r2SCAN+rVV10 gives a Si atom (bonded to 2 F, and to O of the surface) of intact adsorbed SiF2 on Si(100)-2×1 surface saturated with H–Si–Si–OH dimers, all oriented the same way within a row (coverage 0.85 per nm²) (remark: the surface is metastable, as it has a lower form; at best metastable, as a reacted form is lower) a smallest bond length d(Si–F) of 1.65 Å, a longest Si–F bond of 1.66 Å, a distance from adsorbate Si to the bonded surface O atom of 1.92 Å and a perpendicular height above the outermost heavy atom of the adsorbate-free substrate of 1.1 Å.
r2SCAN ΔSCF on r2SCAN+rVV10 geometries gives a Cl atom (bonded to Hf of the surface) of reacted HfCl4 (split into Cl3Hf (on Hf and O) and Cl (on Hf)) on bare amorphous HfO2 (coverage 0.84 per nm²) (remark: its lab check passed, but had no case like this; one small patch, and a learned potential made the glass; other products may be lower) a BE(Cl 2p3/2) relative to E_vac of the surface prior to adsorption (single-line experimental calibration) of 203.12 eV.
r2SCAN+rVV10 predicts that wurtzite ZnS doped with 8.33% Ca on the cation sites (stress-free, one quasi-random Zn44Ca4S48 cell, single domain) (remark: not checked against measurements) has a d33 of 8.8 pm/V, a d31 of -3.8 pm/V, a d15 of -5.6 pm/V and an effective d33,f of a film clamped by its substrate, along c of 5.36 pm/V.
r2SCAN predicts that Mg-site vanadium in normal spinel magnesium aluminate has a Bader charge on V for defect charge state q = +3 of 2.30 e, a Bader charge on V for defect charge state q = +2 of 2.15 e, a Bader charge on V for defect charge state q = +1 of 1.90 e, a Bader charge on V for defect charge state q = 0 of 1.50 e and a Bader charge on V for defect charge state q = -1 of 0.96 e.
transition-state theory on r2SCAN+rVV10 with rev-vdW-DF2's prefactor gives a single Ti adatom on bare TiN(111), ending in Ti (remark: this method missed its lab check on barriers; the slab's magnetism may be an artefact) a k_hop per path along the easiest direction (T = 25 °C) of 5.6e+10 s⁻¹ and a k_hop per path along the easiest direction (T = 100 °C) of 1.2e+11 s⁻¹.
r2SCAN+rVV10 gives Pca2₁ Hf0.5Zr0.5O2 with Ga on 6.25% and P on 6.25% of the cation sites (stress-free, one quasi-random Hf14Zr14Ga2P2O64 cell, single domain, axis 1 the long one and 3 along the polarization as counted from fluorite) (remark: functionals disagree widely) a frozen-ion piezoelectric stress coefficient e33 of 0.47 C m⁻² and an internal-strain term of e33 of -1.25 C m⁻².
HSE06 gives a defect pair of the O vacancy and O-site F (VO–FO) in ZrSiO4 (zirconium silicate) [I41/amd, No. 141] (charge -2, spin 1/2, about Cs symmetry, nucleus: Si with 4 O at 1.63 to 1.67 Å, 2.8 Å from the atom with the most spin) a net unpaired spin inside the atomic Voronoi polyhedron of -0.009 electrons, a p-projected spin magnetization within the atom's PAW sphere of -0.002 electrons and a Nd↑ − Nd↓ in the atom's PAW sphere of -0.001 electrons.
rev-vdW-DF2 gives the reaction HMe-amd* → Me-amd* + H* on Ni/Si-terminated NiSi(010) (axes b < a < c) (HMe-amd: N,N'-dimethylacetamidine, Me-amd: N,N'-dimethylacetamidinate) (remark: this method missed its lab check) a reaction barrier measured from the adsorbed reactant of 0.86 eV and a saddle-point energy with respect to the gaseous reactant of -1.47 eV.
LAK on r2SCAN geometries gives a Ga atom (bonded to 4 O; to 5 O without the defect; 2.95 Å from the defect) at an O vacancy with two H 4.2 and 7.2 Å away (charge +2; as one H on metal and a hydroxyl; the missing O was bonded to 3 Ga; the metals nearest to the vacant site are Ga at 1.9 Å, Ga at 2.2 Å, Ga at 2.3 Å, Ga at 3.0 Å and Ga at 3.0 Å) in amorphous indium gallium oxide with an atomic In:Ga ratio of 1:5 (remark: such values missed their lab check; a learned potential made the glass) a C_Q(⁷¹Ga) of 23.1 MHz.
PBEsol on HSE06 geometries predicts that F on O's site next to N on O's site in monoclinic ZrO2 [P21/c] (charge +1, spin 1/2, on the O site with 3 Zr at a mean 2.09 Å and the O site with 3 Zr at a mean 2.09 Å, about C1 symmetry, nucleus: O with 3 Zr at 2.04 to 2.18 Å, 2.73 Å from the atom with the most spin) (remark: this charge is never the stable one; the sign means little, as η is near 1) has a quadrupolar coupling constant χ of oxygen-17 of -0.84 MHz.
r2SCAN predicts that F at the Σ3 (111)[1-10] symmetric tilt grain boundary in bcc W (1.44 solute atoms per nm²) (remark: this method missed its lab check) has a lowest segregation energy E_seg,min with respect to the most stable solute site in bulk W (negative if bound) of -3.06 eV.
ωB97M-V/SMD//B3LYP-D4 gives the transition state in the aqueous cleavage of the Ti-O bond of Ti(OSiH3)2(OH)-OSiH3 (a cluster model of a silicate of Ti) by water (3 further explicit waters, in pure water, hydrolysis; at this point: Ti-O breaks) a Wiberg bond order between the central Ti and the leaving O of 0.07, an intrinsic atomic orbital (IAO) charge on the Ti center of 1.49 e and a leaving O atom charge (IAO) of -0.88 e.